First-principles data

gallium mononitride, $\mathrm{Cd_{Ga}}$–$\mathrm{V_{N}}$ pair, charge +2, atom: N with 3 Ga at 1.89 to 1.93 Å and 1 Cd at 2.14 Å, 2.1 Å from the defect; HSE06 ΔSCF on r2SCAN geometries (remark: such values missed their lab check); change in nitrogen 1s binding energy from its perfect-crystal value: 0.21 eV
Si(100)-(2×1) with two Cl atoms per dimer, one at each end, N atom (in C6H18AlN3; bonded to 2 C and Al, and to Si of the surface) of reacted Al(NMe2)3 (turned into C6H18AlClN3 (with Cl from the slab, on Si)), 0.85 nm⁻² coverage; PBEsol ΔSCF on r2SCAN+rVV10 geometries (remark: not checked against measurements; other products may be lower); N 1s core-level shift vs. N bonded to 2 C and Al in gaseous tris(dimethylamido)aluminum: 1.06 eV